1. vacant O site in amorphous In–Ga–Zn oxide (In:Ga:Zn = 2:1:1), 171-atom cell, configuration 5, Fermi energy at the conduction band edge, ½O2 reference: HSE06 (relaxed in HSE06) (remark: a learned potential made the glass; not checked against measurements) formation energy at the most stable site (charge +2) 1.94 eV
2. interstitial H in amorphous In-Ga-Zn oxide (In:Ga:Zn = 3:1:1), 168-atom sample no. 4, Fermi level at the conduction band minimum, against ½H2: HISS (remark: a learned potential made the glass; not checked against measurements) formation energy at the most stable site (charge +1) -0.90 eV
3. H interstitial in an amorphous In-Zn mixed oxide (In:Zn = 2:1 by moles of metal), 168-atom cell, configuration 6, Fermi energy at the conduction band edge, ½H2 reference: HISS (remark: a learned potential made the glass; not checked against measurements) formation energy at the most stable site (charge +1) -1.02 eV
4. oxygen vacancy in amorphous In2O3, 180-atom cell, configuration 2, Fermi energy at the conduction band edge, ½O2 reference: HSE06 (relaxed in HSE06) (remark: a learned potential made the glass; not checked against measurements) formation energy at the most stable site (charge +2) 0.73 eV
5. H interstitial in 3:1:2 (In:Al:Zn) amorphous In-Al-Zn oxide, 154-atom cell, configuration 5, Fermi energy at the conduction band edge, ½H2 reference: HISS (remark: a learned potential made the glass; not checked against measurements) formation energy at the most stable site (charge +1) -0.64 eV, formation energy at the most stable site (charge -1, counting only the hydride at -1) 0.46 eV, formation energy at the most stable site (charge -1, as a hydroxyl beside two trapped electrons) -0.04 eV